Computed values

CuAl2 (I4/mcm), dissolved Sn, rich limits set by the pure elements or spontaneous vacancies, ignoring other compounds; PBEsol on r2SCAN geometries (remark: the same calculation in r2SCAN missed its lab check; this route is in doubt); Cu-rich equilibrium activation enthalpy of diffusion via V_Al, with its most stable site as the zero of energy 1.74 eV; Al-rich equilibrium activation enthalpy of diffusion via V_Al, with its most stable site as the zero of energy 2.00 eV